Ba₄Hf₃O₁₀ (#139) by LAK -> theoretical E_gap 4.27 eV
MnVO4 (Pmc21) by HSE (remark: doubtful) -> theoretical E_gap 0.98 eV
Ga₇AlSe₅S₃ (#156) by r²SCAN+D4 -> theoretical E_gap 1.69 eV
Sc₄PtAg₃ (#123) by HSE -> theoretical E_gap 0.00 eV